DFT results

When Te substituting for I in monoclinic PoSbI (space group C2/m) (sublattice concentration 1/12) is calculated with BEEF-vdW (remark: doubtful: it includes the strain energy of another functional's geometry), the substitutional energy is 1.31 eV. We ran BLYP+D3 on Li substituting for Si (site 2 of 3) in HP2-SiS2 (space group P21/c) (sublattice concentration 1/12) (remark: doubtful: it includes the strain energy of another functional's geometry) and found that its substitutional energy is 1.53 eV. When a neutral Y vacancy in Y2Co3Ge (space group P63/mmc) (36-atom cell) is calculated with optB86b-vdW (remark: doubtful), the near-Fermi-level density of states (DOS, window half-width ≈ 0.4 eV) is 1.057 states/eV per atom, the M_tot per cell is 0.040 μ_B and the highest spin moment of any atom is 0.877 μ_B. We ran HSE06 on a (001) film of Au2Cu3 (about 15 Å thick, with Li for the outermost Au) and found that its calculated Eg is 0.00 eV. When monoclinic CdSr2Ca2O5 (space group Cm) is calculated with HSE06, the calculated Eg is 4.11 eV. When Ga substituting for Si in cubic FeSi (space group Pm-3m) (sublattice concentration 1/16) is calculated with PBEsol, the substitutional energy is 0.71 eV. When a (110)-oriented tetragonal V4MoPt5 surface (space group P4/mmm) (d_slab = 3.8 Å) is calculated with PBEsol, the near-Fermi-level density of states (DOS, window half-width ≈ 0.2 eV) is 1.166 states/eV per atom. When a (11-20)-oriented rhombohedral PbSnPo2 surface (space group R-3m) (d_slab = 9.2 Å) is calculated with HISS, the calculated minimum vertical band gap is 0.912 eV. When Pb5SSe3Te (space group Cm) is calculated with PBEsol (remark: doubtful: the gap is so narrow that the bands may be inverted), the harmonic mean of the directional hole effective masses is 0.103 m_e. We ran v2-sregTM on Ti substituting for Co in CsCl-type CoSi (space group Pm-3m) (with 12.5% titanium) and found that its near-Fermi-level density of states (DOS, window half-width ≈ 0.4 eV) is 0.588 states/eV per atom, its spin polarisation of the electronic states near the Fermi level is -20.35 %, its M_tot per cell is 3.857 μ_B and its highest spin moment of any atom is 0.760 μ_B. When triclinic K2HZnSbS4 (space group P-1) is calculated with r2SCAN, the cell parameter a is 7.100 Å, the lattice parameter b is 7.383 Å and the unit-cell edge length c is 8.703 Å. When vanadium substituting for Mn in hexagonal MnCoGe (space group P63/mmc) (with 25% vanadium) is calculated with LDA, the near-Fermi-level density of states (DOS, window half-width ≈ 0.4 eV) is 0.930 states/eV per atom, the spin polarisation of the electronic states near the Fermi level is -11.94 %, the M_tot per cell is 7.111 μ_B and the highest spin moment of any atom is 2.247 μ_B. We ran LAK on neutral Ga on the Mg site in cubic MgPd2Ga (space group Fm-3m) (relative to the pure elements, supercell of 32 atoms) (remark: doubtful: it includes the strain energy of another functional's geometry) and found that its formation enthalpy is 0.45 eV. When monoclinic CsC2N5 (space group C2/c) is calculated with HSE06 (remark: doubtful: it relaxed to a cell whose proportions differ from the given one's by over 8%), the calculated largest Eg near the Fermi energy is 5.919 eV and the calculated energy of the lowest unoccupied state relative to the highest occupied state is 5.919 eV. When a neutral Se vacancy (6-fold site) in a sheet of Mg2Al2S2Se3 (36-atom cell, from the pure elements) is calculated with LDA (remark: doubtful: it includes the strain energy of another functional's geometry), the formation enthalpy is 4.24 eV. When monoclinic YSc5Ni2Zn4 (space group C2/m) is calculated with r2SCAN, the ρ_calc is 5.308 g cm⁻³, the average nearest-neighbor distance ⟨dNN⟩ is 2.788 Å, the cell parameter a is 9.377 Å, the lattice parameter b is 6.568 Å, the unit-cell edge length c is 7.419 Å and the interaxial angle β in the conventional cell is 108.5 degrees. When Pb substituting for In in tetragonal MgIn2SnAs4 (space group I-42m) (sublattice concentration 1/10) is calculated with HSE06, the calculated largest Eg near the Fermi energy is 0.588 eV and the calculated energy of the lowest unoccupied state relative to the highest occupied state is 0.000 eV. When a (101)-oriented tetragonal Rh4NiIn5 surface (space group P4/mmm) (d_slab = 9.2 Å) is calculated with r2SCAN+rVV10, the specific surface energy is 2.14 J m⁻². When a (001)-oriented tetragonal HfNbSn surface (space group I4/mmm) (d_slab = 15.2 Å) is calculated with BEEF-vdW, the work function is 3.90 eV. We ran PBEsol on Mg2CdZnTe4 (space group Cm) and found that its electron effective mass is 0.13 m_e. We ran HSE12s on a nanosheet of GeGaSbSe (remark: doubtful) and found that its valence band maximum below the vacuum level is 5.40 eV. When trigonal Co4NiCu (space group P3m1) is calculated with vdW-DF (remark: doubtful: it includes the strain energy of another functional's geometry), the E_f is 0.11 eV per atom. When a (10-10)-oriented trigonal NbMo2 surface (space group P-3m1) (d_slab = 15.5 Å) is calculated with r2SCAN, the near-Fermi-level density of states (DOS, window half-width ≈ 0.2 eV) is 0.649 states/eV per atom. When the (001) surface of LaNi4In6 (space group I-42m) (9.5 Å film) is calculated with PBEsol, the calculated Eg is 0.00 eV. We ran PBEsol on Ru substituting for Nb in orthorhombic BaNb2O6 (space group Pbam) (sublattice concentration 1/8) and found that its substitutional energy is 6.97 eV. When a (001)-oriented orthorhombic MgScPt surface (space group Pnma) (d_slab = 12.4 Å) is calculated with v2-sregTM, the calculated Eg is 0.00 eV. We ran MGGAC on a (110)-oriented tetragonal HfTiPdCu surface (space group P4mm) (d_slab = 9.1 Å) and found that its near-Fermi-level density of states (DOS, window half-width ≈ 0.2 eV) is 0.695 states/eV per atom. When the (100) surface of Mg2Zn3Se5 (space group I-4m2) (6.1 Å film) is calculated with r2SCAN+D3(BJ)-ATM, the valence band maximum below the vacuum level is 5.86 eV. We ran r2SCAN+rVV10 on monoclinic Mn4GaAl5 (space group C2/m) and found that its near-Fermi-level density of states (DOS, window half-width ≈ 0.2 eV) is 0.438 states/eV per atom, its spin polarisation of the electronic states near the Fermi level is -21.20 % and its highest spin moment of any atom is 3.112 μ_B. We ran SCAN on neutral interstitial Nb in orthorhombic InNbO4 (space group Pnc2) (relative to the pure elements, supercell of 24 atoms) (remark: doubtful: it includes the strain energy of another functional's geometry) and found that its formation enthalpy is 2.89 eV. We ran r2SCAN on a (100)-oriented tetragonal CaPt2Ga2 surface (space group P4/nmm) (d_slab = 8.2 Å) and found that its near-Fermi-level density of states (DOS, window half-width ≈ 0.2 eV) is 0.428 states/eV per atom. When a (110)-oriented orthorhombic Pd5Sn surface (space group Cmme) (d_slab = 6.8 Å) is calculated with WC (remark: doubtful: it includes the strain energy of another functional's geometry), the specific surface energy is 1.54 J m⁻².